Simulation summary

Within PBEsol, cubic KLuRuH6 in No. 216 (remark: doubtful) is found to have a reciprocal of the direction-averaged inverse hole effective mass of 6.577 m_e.

monoclinic MgCdZn2Te3S in No. 8 was studied in r2SCAN, where its reciprocal of the direction-averaged inverse hole effective mass equals 0.285 m_e, its highest Gamma-point phonon wavenumber of the calculated cell equals 303.1 cm^-1 and its enthalpy of mixing ΔH_mix from the Cm end members MgCdZn2S4 and MgCdZn2Te4 equals 44.70 meV atom⁻¹.

triclinic BaK2HfSe3S in No. 1 was studied in BEEF-vdW (remark: doubtful), where its reciprocal of the direction-averaged inverse hole effective mass equals 2.290 m_e.

rhombohedral InScAl3N5 in No. 160 was studied in PBEsol, where its reciprocal of the direction-averaged inverse hole effective mass equals 0.762 m_e, its VRH shear modulus G equals 65.30 GPa, its modulus of elasticity (Hill average) equals 173.7 GPa, its elastic modulus C11 equals 291.4 GPa and its elastic modulus C12 equals 113.1 GPa.

triclinic Lu3InO4F4 in No. 1 was studied in r2SCAN (remark: doubtful), where its reciprocal of the direction-averaged inverse hole effective mass equals 1.844 m_e.

Within PBEsol, ScAgO2 in P63/mmc (-1% biaxial strain in the (0001) plane) is found to have a reciprocal of the direction-averaged inverse hole effective mass of 1.314 m_e, an E_strained − E_unstrained of 2.272 meV atom⁻¹ and a mean in-plane stress σ∥ (positive = tensile) of -2.443 GPa.

Within PBEsol, trigonal PbCdSnS3 in No. 156 is found to have a reciprocal of the direction-averaged inverse hole effective mass of 0.421 m_e, a VRH shear modulus G of 26.52 GPa, a modulus of elasticity (Hill average) of 70.35 GPa, an elastic modulus C11 of 101.6 GPa and an elastic modulus C12 of 51.20 GPa.

Within HSE06, cubic Fr2MnCl6 in No. 225 (remark: doubtful) is found to have a reciprocal of the direction-averaged inverse hole effective mass of 3.242 m_e.

orthorhombic MgCdZn2Te4 in No. 38 was studied in r2SCAN, where its reciprocal of the direction-averaged inverse hole effective mass equals 0.348 m_e.

Within vdW-DF-cx, orthorhombic HfSn2GeO8 in No. 35 is found to have a reciprocal of the direction-averaged inverse hole effective mass of 1.594 m_e.

rhombohedral SrGeF6 in No. 166 was studied in PBEsol+U, where its reciprocal of the direction-averaged inverse hole effective mass equals 2.801 m_e, its VRH shear modulus G equals 19.97 GPa, its modulus of elasticity (Hill average) equals 54.11 GPa, its elastic modulus C11 equals 79.72 GPa and its elastic modulus C12 equals 57.45 GPa.

monoclinic BaPbS2 in No. 6 was studied in r2SCAN, where its reciprocal of the direction-averaged inverse hole effective mass equals 0.491 m_e.

Within PBEsol, rhombohedral Li2CaPbBr6 in No. 146 is found to have a reciprocal of the direction-averaged inverse hole effective mass of 1.564 m_e, a VRH shear modulus G of 9.48 GPa, a modulus of elasticity (Hill average) of 24.92 GPa, an elastic modulus C11 of 36.45 GPa and an elastic modulus C12 of 19.27 GPa.

Within MVS, In2HfCl2Br4 in C2/m is found to have a reciprocal of the direction-averaged inverse hole effective mass of 0.656 m_e.

Within rSCAN, cubic KSrBi in No. 216 (remark: doubtful) is found to have a reciprocal of the direction-averaged inverse hole effective mass of 2.803 m_e.

Within PBEsol, monoclinic K2RbSc3S6 in No. 8 (remark: doubtful) is found to have a reciprocal of the direction-averaged inverse hole effective mass of 0.565 m_e.

tetragonal CuGa3P2S2 in No. 115 was studied in SG4, where its reciprocal of the direction-averaged inverse hole effective mass equals 0.338 m_e, its VRH shear modulus G equals 42.24 GPa, its modulus of elasticity (Hill average) equals 109.0 GPa, its elastic modulus C11 equals 155.8 GPa and its elastic modulus C12 equals 38.24 GPa.

monoclinic LiCuGa2Se2S2 in No. 5 was studied in r2SCAN+rVV10, where its reciprocal of the direction-averaged inverse hole effective mass equals 0.530 m_e and its enthalpy of mixing ΔH_mix from the I-4 end members LiCuGa2Se4 and LiCuGa2S4 equals 5.323 meV atom⁻¹.

Within LDA, monoclinic MgLi2SiSSe3 in No. 8 (remark: doubtful) is found to have a reciprocal of the direction-averaged inverse hole effective mass of 1.013 m_e.

Within r2SCAN, ScZn2SbS5O in P1 (remark: doubtful) is found to have a reciprocal of the direction-averaged inverse hole effective mass of 1.092 m_e.

tetragonal RbMgAs in No. 129 was studied in PBEsol+D3, where its reciprocal of the direction-averaged inverse hole effective mass equals 0.590 m_e.

Within optB88-vdW, half-Heusler ScPtSb is found to have a reciprocal of the direction-averaged inverse hole effective mass of 0.186 m_e.

Within r2SCAN+rVV10, trigonal HfTiPtS6 in No. 156 is found to have a reciprocal of the direction-averaged inverse hole effective mass of 1.032 m_e.

tetragonal Cu2ZnBr4 in No. 111 was studied in PBEsol, where its reciprocal of the direction-averaged inverse hole effective mass equals 0.885 m_e, its VRH shear modulus G equals 11.94 GPa, its modulus of elasticity (Hill average) equals 31.38 GPa, its elastic modulus C11 equals 37.02 GPa and its elastic modulus C12 equals 21.52 GPa.

Within r2SCAN, tetragonal KNaLi2Se2 in No. 99 (remark: doubtful) is found to have a reciprocal of the direction-averaged inverse hole effective mass of 0.806 m_e.

orthorhombic AuCrO2 in No. 63 was studied in SOGGA (remark: doubtful), where its reciprocal of the direction-averaged inverse hole effective mass equals 1.393 m_e.

monoclinic ScSb2S4Br in No. 12 was studied in BEEF-vdW, where its reciprocal of the direction-averaged inverse hole effective mass equals 0.584 m_e, its VRH shear modulus G equals 17.37 GPa, its modulus of elasticity (Hill average) equals 42.58 GPa, its Hill-averaged Poisson ratio equals 0.226 and its isotropic aggregate VP equals 3.506 km s⁻¹.

Rb2Na3LiH6 in C2 was studied in WC, where its reciprocal of the direction-averaged inverse hole effective mass equals 1.232 m_e.

Within TASK, monoclinic MgHgZnTe3 in No. 8 is found to have a reciprocal of the direction-averaged inverse hole effective mass of 0.318 m_e.

Within HLE17, rhombohedral Sr2BiNbO6 in No. 148 is found to have a reciprocal of the direction-averaged inverse hole effective mass of 0.506 m_e.

tetragonal Zn2PbGeP4 in No. 82 was studied in AK13, where its reciprocal of the direction-averaged inverse hole effective mass equals 0.212 m_e.

FrOsF6 in R-3 was studied in SCAN+rVV10 (remark: doubtful), where its reciprocal of the direction-averaged inverse hole effective mass equals 5.057 m_e.